{"formula": "Ru(chd)(CO)3 adsorbed on Ru(10-11)", "case": "chd: 1,3-cyclohexadiene", "xc": "rev-vdW-DF2", "remark": "some starts fell apart, so it may be short-lived", "nearest-neighbor distance from adsorbate Ru to surface Ru [Å]": 2.67, "shortest C–Ru bond length between adsorbate and surface [Å]": 1.99, "shortest H–Ru bond length between adsorbate and surface [Å]": 1.89, "shortest O–Ru bond length between adsorbate and surface [Å]": 2.23, "maximum Ru–C bond distance in the adsorbate [Å]": 2.30, "longest carbon-carbon bond length in the adsorbate [Å]": 1.53}